Calculated properties

scalar-relativistic ωB97M-V gives an isolated system of one neutral hydrogen atom and one neutral lutetium atom (lowest electronic state found, head-on collision, by centre-of-mass energy) (remark: not checked against measurements) a r_min(E = 1000 eV) of 0.2205 Å and a r_min(E = 3000 eV) of 0.1266 Å.